Computed values

* Al6ScBC6 (R-3m, rhombohedral): r2SCAN meta-GGA net magnetic moment 0.00 μB per atom
* Ca2Si3O8 (P21/c, monoclinic): HSEsol net magnetic moment 0.00 μB per atom